Calculated properties

Formula & Case & Method & Remark & Result \\
\hline
non-crystalline InGaZnO$_{4}$ formed by cooling at 270 kelvin per picosecond & In atom (neighbours O at 2.05, 2.13, 2.14, 2.15 and 2.27 Å; nearest metal Ga at 2.99 Å; 3.97 Å from the defect) at an O vacancy holding one H (charge 0; as H on metal; the missing O was bonded to 2 In and 1 Zn; nearest metals In at 1.8 Å, In at 2.0 Å, In at 2.6 Å, Ga at 3.2 Å and Ga at 3.3 Å) & LAK on r2SCAN geometries & a learned potential made the glass; this form is never the stable one in HSE06 & net s spin on the atom (in its PAW sphere) 0.015 electrons; net p spin on the atom (in its PAW sphere) 0.025 electrons; net d spin on the atom (in its PAW sphere) 0.012 electrons \\
α-cristobalite SiO2(101) with 4.9 Si-H per nm² & etch step (*O)3SiH + H2O(g) → (*O)3Si(OH) + H2(g) (H2O replacing H), cell area 1.63 nm² & rev-vdW-DF2//r2SCAN+rVV10 & not checked against measurements & adsorption energy before reaction (negative if bound) -0.23 eV; reaction energy (from the separated reactants to the separated products) -0.98 eV; reaction energy (from the separated reactants to the adsorbed products, before desorption) -1.04 eV; desorption energy of the gaseous product 0.06 eV \\
adsorbed BHN(C(CH$_{3}$)(NCH$_{3}$))(CH$_{3}$) on the (0001) surface of ruthenium & - & r2SCAN+rVV10//rev-vdW-DF2 & the same calculation in rev-vdW-DF2 missed its lab check & formation energy (against BH3(g), NH3(g), CH4(g) and H2(g)) 0.38 eV \\
initially bare m-HfO$_{2}$($\bar{1}$11) at an oxygen replacement density of 5.3 nm⁻², with 2 F taking the place of each O & 1.31 nm² supercell & rev-vdW-DF2//r2SCAN+rVV10 & - & shift of the vacuum level from the unmodified surface (against the potential deep in the slab) 1.49 eV \\
Si-I & complex of interstitial C and a Ga substitutional, total magnetic moment 0 μB for q = +1 and 1 μB for q = 0, metastable configuration at q = 0 & DD-r2SCAN & it has rearranged away from the named sites & transition level above valence band (+1/0) 0.83 eV; transition level below conduction band (+1/0) 0.32 eV \\
clean Mo(110) & surface Mo atom (bonded to 10 Mo, and to As of the adsorbate; level with the adsorbate-free surface's top heavy atom; one of 2 alike) beside reacted AsH3 (split into As (on Mo) and 3 × H (on Mo)), adsorbed at an areal density of 0.89/nm² & r2SCAN on r2SCAN+rVV10 geometries & other products may be lower & Bader charge of Mo (ground state) 0.10 e; Bader charge of Mo (with the core hole, counting its charge) -0.37 e; range of the initial-state Mo 3d5/2 shifts over the like atoms (highest less lowest) 0.11 eV \\